Compound & Space group & Case & Theory & Remark & Result \\
\hline
m-ZrO$_{2}$ (001) slab in vacuum (P21/c, 6 cation layers) & - & after adsorption of 3 H$_{2}$O per 27 Å² on each of the two surfaces & r2SCAN on r2SCAN+rVV10 geometries & not checked against measurements; some molecules are loosely bound and turn easily; sensitive to the arrangement of H & absolute vacuum-level difference between the two surfaces 0.96 eV \\
Si(111), with one H on each top Si atom & - & etch step (*Si)SiH3 + HF(g) + H2O(g) → *SiH + H2O(g) + SiH3F(g) (HF breaking the last Si-Si back bond, with H2O as the proton's relay), 1.15 nm² cell & transition-state theory on RPBE//r2SCAN+rVV10 & r2SCAN+rVV10 missed its lab check on barriers & decadic logarithm of the barrier-crossing rate constant in s⁻¹ from the adsorbed state at 25 °C -16.3 \\
quartz (SiO$_{2}$) & P3$_{2}$21, trigonal & C$_{\mathrm{O}}$-C$_{\mathrm{Si}}$ pair, charge -1, spin 1/2, about C1 symmetry, nucleus: Si with 3 O at 1.63 to 1.66 Å and 1 C at 1.85 Å, 1.85 Å from the atom with the most spin & hybrid DFT (HSE06) & this charge is never the stable one & Voronoi atomic spin population ρ 0.029 electrons; site-projected net spin of s character (PAW sphere) -0.005 electrons; N$_{d}$↑ − N$_{d}$↓ in the atom's PAW sphere 0.011 electrons \\
half-slipped configuration for 1/6[11$\bar{2}$] slip on (111) in a random fcc Cu$_{0.917}$Pt$_{0.083}$ alloy & - & no solute enrichment or depletion & RPBE on r2SCAN geometries & not checked against measurements & E$_{GSF}$ 158 mJ/m² \\
gas-phase dissociation Hf(NMe2)2(OiPr) → Hf(NMe2)(OiPr) + NMe2 & - & - & PBE0-D3(BJ)//ωB97X-D3(BJ) & not checked against measurements & bond dissociation energy D_0 3.75 eV \\
InGaZnO$_{4}$ & P2/m, monoclinic & Zn$_{\mathrm{Ga}}$-Zn$_{\mathrm{Ga}}$ pair, Ga and Zn ordered in rows, charge 0, spin 1, about C2h symmetry, nucleus: Zn with 5 O at 1.96 to 2.20 Å, 2.04 Å from the atom with the most spin, mean of 4 alike & DD-PBE0 on HSE06 geometries & the isotropic part lacks core polarization & ⁶⁷Zn isotropic hyperfine interaction A$_{iso}$ -6.75 MHz; axial component (A∥ − A$_{iso}$)/2 of the ⁶⁷Zn hyperfine tensor -0.35 MHz \\
the gas-phase reaction Rh(hfac)3 + H2 → RhH(hfac)2 + Hhfac & - & hfac: hexafluoroacetylacetonato & PBE0-D3(BJ) & - & magnitude of the imaginary vibrational frequency at the first-order saddle point 335 cm-1; breaking H-H bond length in the transition state 0.759 Å; d$_{TS}$(Rh-O), breaking bond 2.776 Å; d(O-H) of the forming bond in the transition state 1.907 Å; d(Rh-H) of the forming bond in the transition state 2.247 Å \\
aqueous speciation reaction [MoOF(OH)$_{2}$(H$_{2}$O)$_{2}$] + HF = [MoOF$_{2}$(OH)(H$_{2}$O)$_{2}$] + H$_{2}$O & - & - & r2SCAN-D4/SMD//B3LYP-D4 with 12 explicit outer waters & not checked against measurements, and ωB97M-V/SMD's mean absolute error on binding constants is 1.8 log units & log K at 25 °C 2.0 \\
Y/Ta co-doped tetragonal ZrO$_{2}$ (P42/nmc) with 6.25% Y and 6.25% Ta on the cation sites & - & cell and ions relaxed to zero stress, single Zr$_{28}$Y$_{2}$Ta$_{2}$O$_{64}$ SQS cell & hybrid DFT (HSE06) & not checked against measurements & smallest pseudocubic lattice constant 5.085 Å; length of the middle pseudocubic axis 5.092 Å; longest pseudocubic lattice constant 5.216 Å \\
a C dangling bond (backed by three Si) near the interface of SiO2 on the polar faces of 4H-SiC & - & 0.8 Å into the 4H-SiC from interface 2, the C face, (000-1), of 4H-SiC against SiO2, total charge 0, reaction: C• + H2 → C-H + H & LC-ωPBE & one path at one site in one model; the products have a lower arrangement; the same calculation in HSE06 missed its lab check & reverse reaction barrier 0.34 eV; ΔE$_{rxn}$ -0.23 eV \\
bare TiN(100) & - & bis(cyclopentadienyl)dihydridomolybdenum adsorbed on a full inhibitor layer of acetylacetone (enol) (bound by Hacac → C5H7O2* + ½ H2; 3.4 per nm²), 1.78 nm² cell & transition-state theory on rev-vdW-DF2//r2SCAN+rVV10 & not checked against measurements; with estimated vibrations & log10 of the rate coefficient for molecular desorption in s⁻¹ at 150 °C 12.4 \\
an isolated pair of neutral Zn and Ir atoms & - & lowest electronic state found, relative to the separate atoms & scalar-relativistic CCSD(T) & not checked against measurements; lacks spin-orbit coupling, which matters here; less sure, as one determinant describes the pair poorly & pair potential V(r) at r = 1.3 Å 42.51 eV; pair potential V(r) at r = 1.6 Å 10.37 eV; pair potential V(r) at r = 1.8 Å 3.036 eV \\
LaF3(0001) & - & reaction La* + F* + Hhfac(g) → La(hfac)* + HF(g) at a top La atom (originally bonded to 9 F), 1.33 nm² cell & RPBE//r2SCAN+rVV10 & not checked against measurements & reaction energy of the ligand's uptake 0.60 eV \\
Ru(0001) with 1 ML of H in fcc sites & - & surface Ru atom (bonded to 3 H and 9 Ru; level with the surface's top heavy atom; one of 16 alike) & PBEsol ΔSCF on r2SCAN+rVV10 geometries & - & Fermi-referenced Ru 3d5/2 XPS binding energy calibrated to a single measured peak 279.76 eV; XPS chemical shift of Ru 3d5/2 from the substrate component -0.23 eV \\
S interstitial at the asymmetric Σ75 (3 $\bar{4}$ 0)/(2 $\bar{1}$1 10) grain boundary in fcc Cu (misorientation 52.2°) & - & number 45 of 62 candidate sites, most stable first, ranked by a machine-learned force field, solute areal density 1.04 nm⁻² & DFT (r2SCAN) & not checked against measurements; the solute changed the boundary's structure & segregation energy, E$_{seg}$ = E(segregated) − E(most stable site in bulk Cu) -0.26 eV \\
*COH → *CO + *H over Mo(321) & - & - & r2SCAN+rVV10//rev-vdW-DF2 & not checked against measurements & surface reaction energy ΔE, each adsorbate in its own cell -1.27 eV \\
reaction SiN(C(CH3)(NCH(CH3)2))(CH(CH3)2)* → iPr-amd* + Si* on Ni-terminated δ-Ni2Si(100) (axes b < a < c) & - & iPr-amd: N,N'-diisopropylacetamidinate & rev-vdW-DF2 & this method missed its lab check; the surface itself rearranges & forward activation barrier from the adsorbed reactant 0.94 eV \\
otherwise H-passivated (110) surface of Ge & - & band of the Ge-Si stretch of SiH bonded to two Cl and Ge (one mode per cell) at the reacting site after the step SiH2Cl2(g) → SiHCl2* + H* (at two bonded surface atoms (bare Ge and bare Ge)), 1.4 nm² surface cell & r2SCAN+rVV10 & not checked against measurements; this method's intensities are noisy on Si and Ge, and weak ones by twofold or more; the product may have lower forms & IR intensity per cell with the field normal to the surface 0.1 km/mol \\
polar orthorhombic (Pca21) ZrO2 with Ga on 6.25% of the cation sites and compensating vacancies on 1.56% of the O sites & - & (111) film at 0% biaxial strain, one quasi-random Zr30Ga2O63 cell & r2SCAN+rVV10 & - & mean Born effective charge on Ga atoms 3.50 e; mean Born effective charge on Zr atoms 5.34 e; mean Born effective charge on O atoms -2.65 e \\
substrate-free ultrathin HfO$_{2}$ film (polar orthorhombic Pmn21 parent phase, (110) orientation, 4 cation layers) & - & indexing cell: 3.4 × 5.1 × 3.8 Å, adsorbates: none & r2SCAN+rVV10 & not checked against measurements & mean nearest-neighbor cation–anion distance in cation layer 1 from the surface (two-face average) 2.114 Å; mean nearest-neighbor cation–anion distance in cation layer 2 from the surface (two-face average) 2.127 Å \\
amorphous Si$_{3}$N$_{4}$ with surface densities of 4.3 NH$_{2}$ and 4.3 NH per nm² & - & reaction [C5H7O2]* + Ru(EtCp)(NC4H4) → EtCp* + [C5H7O2]Ru(NC4H4) (Ru(EtCp)(NC4H4) = (ethylcyclopentadienyl)(pyrrolyl)ruthenium) at a full inhibitor layer of acetylacetone (enol) (bound by Hacac + NH2* → C5H7O2* + NH3; 3.4 per nm²), less one molecule per cell,, 10 Pa gas pressure, 1.16 nm² cell & transition-state theory on rev-vdW-DF2//r2SCAN+rVV10 & not checked against measurements; from a constrained structure, not a true saddle; its edge-sharing tetrahedra may be unusually reactive; one patch of a glass that a learned potential made; the slab has a lower form; with estimated vibrations & log10(k/s⁻¹) from the adsorbed state at 250 °C -46.9 \\
ScAl & Pm$\bar{3}$m, cubic & one O atom captured by the Al monovacancy, O coordinated by 1 Al and 4 Sc, vacancy formation energy included, O referenced to O$_{2}$ gas and removed Al to elemental Al & RPBE on rescaled r2SCAN geometries & not checked against measurements & solution energy E$_{sol}$ excluding zero-point energy -3.46 eV; E$_{sol}$ incl. r2SCAN ZPE -3.43 eV \\
aqueous cleavage of the Si-O bond of Si(OH)3-OH by two HF & - & 3 additional explicit water molecules, 1 M preassociated etchant, associative pathway & LC-ωPBE-D3(BJ)/SMD//B3LYP-D4 & this method missed its lab check & ΔG‡ at 25 °C (maximum rise in G from the reactants or any prior minimum) 60.2 kJ/mol; per-bond log10 TST rate (rate in s⁻¹) for 1 M preassociated etchant at T = 25 °C 2.2 \\
pristine Rh(111) & - & N atom (bonded to 2 C and Sn, and to Rh of the surface; one of 2 alike) of intact adsorbed Sn(NMe2)4, adsorption density 1.01 nm⁻² & PBEsol ΔSCF on r2SCAN+rVV10 geometries & its lab check passed, but had no case like this; partly dissociated, with a bond stretched by over 18%; at best metastable, as a reacted form is lower & Fermi-referenced N 1s XPS binding energy calibrated to a single measured peak 397.79 eV \\
an isolated pair of neutral Ta and Pt atoms & - & lowest electronic state found, spin-unrestricted & scalar-relativistic r2SCAN & - & ⟨S²⟩(R = 1 Å) 3.76; ⟨S²⟩(R = 1.1 Å) 3.76; ⟨S²⟩(R = 1.2 Å) 3.76; ⟨S²⟩(R = 1.3 Å) 3.76; ⟨S²⟩(R = 1.4 Å) 3.76; ⟨S²⟩(R = 1.5 Å) 1.42 \\
the aqueous conversion of [Mg(OH)2(H2O)4] (octahedral, singlet) to [Mg(OH)2(H2O)3] (trigonal bipyramidal, singlet) & - & balanced by liquid water & ωB97M-V/SMD//B3LYP-D4 with 12 explicit outer waters and a learned potential's vibrations & not checked against measurements; unsure by about 10 kJ/mol & standard Gibbs free energy change at 25 °C 2.0 kJ/mol \\
gas-phase reaction SeH(NEt2) → SeH + NEt2 & - & - & a collision-limit estimate on PBE0-D3(BJ) & not checked against measurements & maximum possible log10 k∞ at 200 °C, k∞ in s⁻¹ -2.9; maximum possible log10 k∞ at 300 °C, k∞ in s⁻¹ 0.8; maximum possible log10 k∞ at 400 °C, k∞ in s⁻¹ 3.3 \\
W & Im$\bar{3}$m, cubic & exchange of a host W atom with a neighboring W vacancy, jump distance 2.74 Å, fractional displacement (0.5, 0.5, 0.5) & PBEsol + a wind-force scattering model & the same calculation in r2SCAN missed its lab check; the calculated sign isn't robust; its sign is often wrong in transition metals & wind effective charge–resistivity product K for current along the hop direction (negative if the atom is pushed with the electrons) 62 micro-ohm cm \\
one CH4 molecule on free-standing monolayer h-BN with a ten-atom hole (two fused rings) whose 8 rim atoms each carry one H & - & the relaxed defect's two sides differ, and one is called the upper & transition-state theory on r2SCAN+rVV10 & not checked against measurements; rough, by a factor of ten or more; no tunnelling & log10(rate/s⁻¹) for single-pore barrier crossing from the gas (p = 1 bar, T = 25 °C) -1.0; log10 of the pre-exponential factor in s⁻¹ for permeation per pore from the gas at 1 bar and 25 °C 5.1; log10(rate/s⁻¹) for single-pore barrier crossing from the gas (p = 1 bar, T = 400 °C) 3.3; log10 of the pre-exponential factor in s⁻¹ for permeation per pore from the gas at 1 bar and 400 °C 5.9 \\
Pd2Sn & Pnma & r2SCAN structure, axes b < a < c & DFT-PBEsol & - & specific Sharvin conductance, (001) plane 0.462 ×10¹⁵ S/m²; specific Sharvin conductance, (100) plane 0.539 ×10¹⁵ S/m²; specific Sharvin conductance, (010) plane 0.565 ×10¹⁵ S/m²; specific Sharvin conductance, (110) plane 0.567 ×10¹⁵ S/m²; specific Sharvin conductance, (101) plane 0.502 ×10¹⁵ S/m²; specific Sharvin conductance, (011) plane 0.544 ×10¹⁵ S/m² \\
CuAu-I ordered InGaAs$_{2}$ & - & As-vacancy-assisted migration of As-site N, an ordered alloy, path: the lowest for long-range travel along one line, charge +1 & hybrid DFT (HSE06) & not checked against measurements & barrier height for migration 2.63 eV \\
Al dissolved interstitially in amorphous silicon nitride SiN:H with 20% H & - & in charge state +1, mean value across supercells & PBEsol on r2SCAN geometries & not checked against measurements; the glass is a bond-switching model; may be too low, as a lower state was found; a lower path may be missing; the guest binds to a flaw of the glass in some cells & effective migration barrier over 10 Å, measured from the lowest site 3.27 eV \\